Calculations on regular Si–O bond, near-interface, SiO2 on Si0.75Ge0.25(001), strained to Si (0.8 Å into the amorphous SiO2 from interface 1, total charge 0, reaction: Si-O + NH3 → Si-NH2 + H-O) with DFT (r2SCAN) (remark: one path at one site in one model; may include a change elsewhere in the stack; not checked against measurements) yield a barrier for the forward reaction of 2.32 eV, an activation energy for the reverse reaction, E_a,r of 0.39 eV and an energy difference between final and initial states, E_f − E_i of 1.93 eV.